{"compound": "monoclinic LaY2Tl3Se6", "space_group": "C2/m", "method": "r²SCAN", "mean interatomic distance between lanthanum and its 6 nearest neighbouring atoms [angstrom]": 3.006, "mean interatomic distance between yttrium and its 6 nearest neighbouring atoms [angstrom]": 2.892}
{"compound": "trigonal HfSnSe3Te", "space_group": "P3m1", "method": "r2SCAN+rVV10", "mass density [g/cm3]": 6.742, "average nearest-neighbour interatomic distance [angstrom]": 2.727, "cell length a [angstrom]": 3.842, "c-axis length [angstrom]": 12.75, "mean bond length between the Sn site and its 6 nearest neighbours [angstrom]": 2.719}
{"compound": "trigonal InMnVF6", "space_group": "P312", "method": "GGA-PBEsol", "E_f [eV per atom]": -2.34}
{"compound": "tetragonal HfTa3Nb4", "space_group": "P4/mmm", "method": "GGA-PBEsol", "elastic constant C33 [GPa]": 237.6, "elastic constant C44 [GPa]": 41.31, "isotropic Poisson ratio (VRH)": 0.387, "polycrystalline P-wave velocity [km/s]": 4.316, "isotropic aggregate V_S [km/s]": 1.853, "Θ_D (elastic) [K]": 237.9}